First-principles data

crystal; case; theory; remark; result
reaction Al(Me-amd)* → Al* + Me-amd* on Ru(0001); Me-amd: N,N'-dimethylacetamidinate; optB88-vdW//rev-vdW-DF2; this method puts whole depositions too far uphill; reaction energy with each species adsorbed separately 0.23 eV
Cl atom transfer from adsorbed AlClI to the Al-terminated θ-CuAl2(001) surface, leaving AlI*; -; RPBE//rev-vdW-DF2; this method puts whole depositions too far uphill; reaction energy with each species adsorbed separately 0.15 eV
amorphous Si3N4 surface with 4.3 NH2 nm⁻² and 4.3 NH nm⁻²; "reaction Mo(MeCp)(CO)2(NO) → Mo(MeCp)(CO)(NO)* + CO (Mo(MeCp)(CO)2(NO) = dicarbonyl(methylcyclopentadienyl)(nitrosyl)molybdenum) at a full inhibitor layer of acetylacetone (enol) (bound by Hacac + NH2* → C5H7O2* + NH3; 3.4 per nm²), less one molecule per cell,, 1.16 nm² cell"; r2SCAN+rVV10; "not checked against measurements; its edge-sharing tetrahedra may be unusually reactive; one patch of a glass that a learned potential made; the slab has a lower form"; "energy change of reaction from isolated reactants to adsorbed products 1.16 eV; net reaction energy with reactants and products at infinite separation 1.41 eV"
*CH2CO + *O → *CHCO + *OH on Mo(110); -; RPBE//rev-vdW-DF2; not checked against measurements; reaction energy with each species adsorbed separately 0.51 eV
a-SiO2 with a surface OH coverage of 4.1 per nm²; "reaction [C4H12NSi]* + Mo(PhEt)2 → [C4H12NSi]Mo(PhEt)* + PhEt (Mo(PhEt)2 = bis(ethylbenzene)molybdenum) at a full inhibitor layer of bis(dimethylamino)dimethylsilane (bound by SiMe2(NMe2)2 + H* → SiC4H12N* + C2H7N; 2.1 per nm²), 1.45 nm² cell"; r2SCAN+rVV10; "not checked against measurements; one patch of a glass that a learned potential made; the slab has a lower form"; net reaction energy with reactants and products at infinite separation 1.72 eV
C6* (chain) → CCCCC* + C* on Ir(111); chain-C6: a chain of bare carbon atoms; RPBE//rev-vdW-DF2; not checked against measurements; reaction energy with each species adsorbed separately 0.13 eV
reaction tmeda* → CH3N(CH3)CH2CHN(CH3)CH3* + H* on Co(0001); tmeda: tetramethylethylenediamine; rev-vdW-DF2; not checked against measurements; reaction energy with each species adsorbed separately -0.25 eV
pristine W(110); "reaction Hf(NMe2)4 → C8H23HfN4* + H* (by C-H scission; Hf(NMe2)4 = tetrakis(dimethylamido)hafnium) at a full inhibitor layer of diethyl sulfide (bound by Et2S → C2H5S* + C2H5*; 2.7 per nm²), less one molecule per cell,, 1.48 nm² cell"; r2SCAN+rVV10; "not checked against measurements; the inhibitors move aside, over an unknown barrier"; energy change of reaction from isolated reactants to adsorbed products -1.25 eV
decomposition of adsorbed Al(CH3)2F to adsorbed Al(CH3)F and adsorbed CH3 on Al/Ni-terminated NiAl(110); -; RPBE//rev-vdW-DF2; this method puts whole depositions too far uphill; reaction energy with each species adsorbed separately 0.22 eV
the reaction RhCl(PF3)2* + H* → Rh(PF3)2* + HCl* on Al/Rh-terminated RhAl(110); -; rev-vdW-DF2; this method puts whole depositions too far uphill; reaction energy with each species adsorbed separately 0.66 eV
the reaction Al(CH3)3* + TiF4* → Al(CH3)3F* + TiF3* on Al-terminated γ-TiAl(110); -; RPBE//rev-vdW-DF2; "this method puts whole depositions too far uphill; may include the slab's own magnetism"; reaction energy with each species adsorbed separately 0.39 eV
Al(CH2CHCH2)Cl2* dissociation to Al(CH2CHCH2)Cl* + Cl* on the IrAl(110) surface exposing both Al and Ir; -; optB88-vdW//rev-vdW-DF2; this method puts whole depositions too far uphill; reaction energy with each species adsorbed separately 0.11 eV